GdFe4Al8 [I4/mmm], -2.4% biaxial strain in the (001) plane, other dimensions held / r2SCAN / density of states within about 0.4 eV of the Fermi energy: 0.467 states/eV per atom / spin polarisation near the Fermi level: -38.84 % / largest single-site spin moment (m_max): 6.960 μB
trigonal WSeTe [P-3m1, no. 164] / LDA / average volume per atom: 21.9 Å³ per atom
trigonal SrNbSbS6 [P312, no. 149], uniaxial strain ε = +3% along [0001] / optB86b-vdW / average volume per atom: 25.8 Å³ per atom
orthorhombic B3Al2Sb5 [Imm2, no. 44] / SevenNet-0 (machine-learned potential) / average volume per atom: 22.1 Å³ per atom
tetragonal ScSi2NbO8 [I-4m2, no. 119], (110) biaxial strain, ε = -3.6% / LAK / hole effective mass mh* harmonically averaged over directions: 2.541 mₑ / strain energy Es: 32.93 meV/atom / average in-plane normal stress (+ tensile, − compressive): -13.91 GPa
monoclinic CsSc3Au2Te6 [C2/m, no. 12], uniaxial strain ε = +0.75% along [010] / LDA / lattice parameter a: 17.28 Å / b lattice parameter: 4.177 Å / c-axis lattice parameter: 10.31 Å / ρ: 6.827 g/cm3 / average distance from each atom to its closest neighbor: 2.856 Å / shortest center-to-vertex distance in the Sc coordination polyhedron: 2.810 Å
tetragonal SrPbSn2O6 [P4/mmm, no. 123] / PBE / ρ: 7.485 g/cm3 / average distance from each atom to its closest neighbor: 2.224 Å / lattice parameter a: 4.115 Å / c-axis lattice parameter: 8.231 Å / mean Pb-site bond distance (CN = 12): 2.929 Å
orthorhombic PtIrGeSi [Pmn21, no. 31], uniaxial strain ε = +1% along [010] / PBEsol / lattice parameter a: 3.587 Å / b lattice parameter: 5.556 Å / c-axis lattice parameter: 6.077 Å / ρ: 13.38 g/cm3 / average distance from each atom to its closest neighbor: 2.438 Å / shortest center-to-vertex distance in the Pt coordination polyhedron: 2.457 Å
Be3ZnSSe3 [R3m] / PBE (remark: without LO-TO splitting) / highest optical phonon frequency at Γ: 552 1/cm
alpha-titanium nitride bromide, (001) biaxial strain, ε = -1.5% / PET-OMAD-S+D3(BJ) (machine-learned potential) / frequency of the lowest Γ-point optical mode (negative values denote imaginary frequencies): 68.47 1/cm
monoclinic manganese(II) chloride [C2/m, no. 12], +2% strain along [100], no Poisson relaxation / rev-vdW-DF2 / largest single-site spin moment (m_max): 4.408 μB / strain energy Es: 1.203 meV/atom / axial stress under uniaxial loading (tensile positive): 1.145 GPa
NiAs-type PtSn [P63/mmc, no. 194], uniaxial strain ε = -1% along [1-100] / PBEsol / lattice parameter a: 4.102 Å / c-axis lattice parameter: 5.445 Å / ρ: 13.03 g/cm3 / average distance from each atom to its closest neighbor: 2.731 Å / shortest center-to-vertex distance in the Sn coordination polyhedron: 2.739 Å / d_max from Sn to its first coordination shell: 2.741 Å [measured: unstrained PtSn (NiAs type (B8), P63/mmc): a = 4.111, c = 5.439 Å (X-ray diffraction); unstrained PtSn (niggliite, nickeline group, P63/mmc): density 13.18 g/cm³]
trigonal Bi7AsTe4 [P3m1, no. 156] / WC (remark: doubtful: it includes the strain energy of another functional's geometry) / E_form: -0.07 eV per atom
monoclinic PbNiCo2O4 [P2/m, no. 10] / PBE / E_form: -0.79 eV per atom
orthorhombic KLiTa2O6 [Pmm2, no. 25] / SevenNet-0+D3(BJ) (machine-learned potential) / average volume per atom: 12.7 Å³ per atom
boron phosphide, 2D sheet / PBEsol / mean in-plane stiffness (2D Young's modulus): 136.2 N/m
orthorhombic YScInN3 [Imm2, no. 44] / WC (remark: doubtful: it includes the strain energy of another functional's geometry) / ΔE relative to the C2/m ordered structure (71% unlike pairs): -12.74 meV/atom
hexagonal Sc2ZnSnO6 [P-6m2, no. 187] / PBEsol / average volume per atom: 12.0 Å³ per atom
Nb2WMo2 [C2/m], -1.2% uniaxial strain along [010] / PW91 / calculated band-gap energy: 0.00 eV
orthorhombic CoNiSi2 [Pmc21, no. 26], (010) biaxial strain, ε = +1.5% / PBE / average volume per atom: 12.2 Å³ per atom
orthorhombic Zr2CoNiIn [Cmmm, no. 65], (001) biaxial strain, ε = +0.75% / PBEsol / lattice parameter a: 10.14 Å / b lattice parameter: 10.24 Å / c-axis lattice parameter: 3.213 Å / ρ: 8.258 g/cm3 / average distance from each atom to its closest neighbor: 2.639 Å / shortest center-to-vertex distance in the Zr coordination polyhedron: 2.588 Å
CdZn5SeTe5 [P3m1], +1.6% biaxial strain in the (11-20) plane / Stillinger-Weber (force field) / strain energy Es: 3.834 meV/atom / average in-plane normal stress (+ tensile, − compressive): 1.355 GPa
orthorhombic Ti2TaVSi4 [Pmm2, no. 25] / LDA (remark: doubtful: it includes the strain energy of another functional's geometry) / E_form: -0.44 eV per atom
orthorhombic Li3Ag3Sn2 [Pmm2, no. 25], (001) biaxial strain, ε = +2% / PBEsol / d_max from Li to its first coordination shell: 3.058 Å / relative change in the (001) interplanar spacing: -1.696 %